| Compound | Space group | Theory | Energy of mixing ΔE_mix (reference states: AcOCl and AcOBr, both in space group P4/nmm) [meV per atom] |
|---|---|---|---|
| Ac2O2BrCl | P4mm | DFT (LDA) | 6.061 |